Hf4Se7Te (space group P3m1, #156), at the lattice parameters of Pt4Se7Te / DFT-LDA (remark: doubtful: it relaxed to a cell whose proportions differ from the given one's by over 8%) / electronic density of states near the Fermi level (within about 0.4 eV): 0.274 states/eV per atom
Ba2AuN (space group Cmcm), +1% biaxial strain in the (001) plane / MACE-MPA-0 (machine-learned potential) / average volume per atom: 29 Å³/atom
W5Ni4 (space group I4/mmm, #139) / GGA-PBEsol / formation enthalpy: 0.1 eV atom⁻¹
Y2O2Te (space group I4/mmm, #139), (110) biaxial strain, ε = -1% / HSE06 hybrid DFT / calculated minimum direct band gap: 3.022 eV / directional harmonic mean hole mass ⟨1/mh*⟩⁻¹: 0.411 m₀
Fe7Ni (space group Cmmm) / r2SCAN meta-GGA / electronic density of states near the Fermi level (within about 0.2 eV): 0.724 states/eV per atom / degree of spin polarisation around EF: -60.85 % / largest on-site spin moment: 2.717 μ_B
MgZnHg4Te6 (space group Cm, #8) / HSE06 hybrid DFT / mean distance d_avg of the 4 nearest atoms from the Te site: 2.805 Å
COS (space group R3m, #160), 0.5 GPa / GW (G0W0@r²SCAN) / calculated minimum direct band gap: 8.829 eV
TaW3C2N2 (space group Cm), -1.6% uniaxial strain along [001] / GGA-PBEsol / average volume per atom: 10 Å³/atom